Simulation summary

| crystal | case | functional | remark | result |
|---|---|---|---|---|
| methylated amorphous SiO2 (a model of SiOCH), with 2.8 Si-CH3 and 1.4 OH per nm² | reaction C-H* + RuO4 → C-(RuO4·H)* at a full inhibitor layer of butanoic acid (bound by nPrCOOH + OH* → C4H7O2* + H2O; 0.7 per nm²), 1.45 nm² cell | HSE06-D3(BJ)//r2SCAN+rVV10 | not checked against measurements; one patch of a glass that a learned potential made; the slab may have a lower form | E_TS relative to the separated reactants 0.68 eV; activation barrier from the adsorbed state 1.16 eV; change in transition-state energy due to the inhibitor (inhibited − uninhibited, most favorable site on each) 0.09 eV; energy change of reaction from isolated reactants to adsorbed products -1.70 eV |
| a-HfO2 slab with 6.7 surface OH per nm² | reaction O-H* + Hf(NMe2)4 → O-Hf(NMe2)3* + HNMe2 (Hf(NMe2)4 = tetrakis(dimethylamido)hafnium) at a full inhibitor layer of (diethylamino)trimethylsilane (bound by SiMe3(NEt2) + H* → SiC3H9* + C4H11N; 2.5 per nm²), lateral cell area: 1.19 nm² | optB88-vdW//r2SCAN+rVV10 | not checked against measurements; one patch of a glass that a learned potential made; the top may be a constrained point on the way into the layer | E_TS relative to the separated reactants 0.41 eV; activation barrier from the adsorbed state 1.56 eV; change in transition-state energy due to the inhibitor (inhibited − uninhibited, most favorable site on each) 2.42 eV |
| pristine W(110) | reaction [C5H14NSi]* + AlEt3 → Et* + [C5H14NSi]AlEt2* (AlEt3 = triethylaluminium) at a full inhibitor layer of (dimethylamino)trimethylsilane (bound by SiMe3(NMe2) → SiC5H14N* + ½ H2; 2.0 per nm²), lateral cell area: 1.48 nm² | optB88-vdW//r2SCAN+rVV10 | not checked against measurements | E_TS relative to the separated reactants 1.22 eV; activation barrier from the adsorbed state 1.98 eV; energy change of reaction from isolated reactants to adsorbed products 0.19 eV |
| bare Ru(0001) | reaction [C2H3N3]* + Ru(tmm)(CO)3 → [C2H3N3]Ru(tmm)(CO)2* + CO (Ru(tmm)(CO)3 = tricarbonyl(trimethylenemethane)ruthenium) at a full inhibitor layer of 1,2,4-triazole (bound by triazole → C2H3N3*; 3.8 per nm²), less one molecule per cell,, 1.57 nm² cell | optB88-vdW//r2SCAN+rVV10 | not checked against measurements; the top may be a constrained point on the way into the layer | E_TS relative to the separated reactants -0.40 eV |
| amorphous Al2O3 with 7.2 OH per nm² | reaction O-H* + MoO2Cl2 → O-MoO2Cl* + HCl at a full inhibitor layer of 1,2,4-triazole (bound by triazole + OH* → C2H2N3* + H2O; 2.7 per nm²), 1.11 nm² cell | HSE06-D3(BJ)//r2SCAN+rVV10 | not checked against measurements; from a constrained structure, not a true saddle; one patch of a glass that a learned potential made; the slab has a lower form | E_TS relative to the separated reactants -0.35 eV; activation barrier from the adsorbed state 1.04 eV |
| a-Si3N4 slab terminated by NH2 (4.3 nm⁻²) and NH (4.3 nm⁻²) | reaction [C6H4N3]* + Hf(NMe2)4 → NMe2* + [C6H4N3]Hf(NMe2)3 (Hf(NMe2)4 = tetrakis(dimethylamido)hafnium) at a full inhibitor layer of benzotriazole (bound by benzotriazole + NH2* → C6H4N3* + NH3; 3.4 per nm²), lateral cell area: 1.16 nm² | ωB97M-V//r2SCAN+rVV10 | not checked against measurements; from a constrained structure, not a true saddle; its edge-sharing tetrahedra may be unusually reactive; one patch of a glass that a learned potential made; the slab has a lower form | E_TS relative to the separated reactants 2.12 eV; activation barrier from the adsorbed state 2.98 eV |
| bare TiN(100) | reaction [C4H9S]* + TiCl4 → Cl* + [C4H9S]TiCl3 at a full inhibitor layer of butanethiol (bound by BuSH → C4H9S* + ½ H2; 5.6 per nm²), less one molecule per cell,, 1.78 nm² cell | rev-vdW-DF2//r2SCAN+rVV10 | not checked against measurements; from a constrained structure, not a true saddle; the reference layer relaxed to a lower form | E_TS relative to the separated reactants 0.86 eV |
| Si-rich hydrogenated amorphous silicon nitride (a-SiN:H, 13 at.% H, Si52N56H16 supercell) | reaction Si-Si + H2O → Si-OH + H-Si of one molecule with one Si-Si bond, at one 2.6 Å bond selected for low transition-state energy, attacked Si coordinated by 2 N and 2 Si, leaving Si by 1 N and 3 Si, its other bonds at 109°, 112° and 126° to the breaking bond | r2SCAN+rVV10 | barely checked against measurements; the glass is a bond-switching model; probably about 0.2 eV too low, to judge by coupled cluster on molecules | TS energy (relative to the isolated molecule and bare glass) 0.13 eV; barrier height from the molecule's lowest-energy configuration adjacent to the bond 0.85 eV |
| hydroxylated monoclinic ZrO2(-111), with 4.5 bridging OH per nm² | reaction O-H* + HfCl4 → O-HfCl3* + HCl at a full inhibitor layer of (dimethylamino)trimethylsilane (bound by SiMe3(NMe2) + H* → SiC3H9* + C2H7N; 3.0 per nm²), less one molecule per cell,, 1.33 nm² cell | ωB97M-V//r2SCAN+rVV10 | not checked against measurements | E_TS relative to the separated reactants -1.77 eV; activation barrier from the adsorbed state 0.83 eV; change in transition-state energy due to the inhibitor (inhibited − uninhibited, most favorable site on each) 0.63 eV; energy change of reaction from isolated reactants to adsorbed products -2.17 eV; reaction energy between isolated reactants and isolated products -1.89 eV |